Calculated properties

Cd₂Au₂O₇ (Imma, #74)
functional: r2SCAN
magnetic moment: 0.0 μB per atom

Gd₂Zr₂O₇ pyrochlore
functional: r2SCAN
magnetic moment: 0.0 μB per atom

Ca₂LaSbO₆ (P2₁/c, #14)
functional: r2SCANh
magnetic moment: 0.0 μB per atom

NiSiF₆ (R3̄, #148)
functional: r2SCAN+U
remark: the magnetic order is undecided
magnetic moment: 0.2 μB per atom